DFT results

[PBEsol] Ag2CuSnSe4 (100) surface [I-42m], d_slab = 14.2 Å: electronic density of states near the Fermi level (within about 0.2 eV) = 0.474 states/eV per atom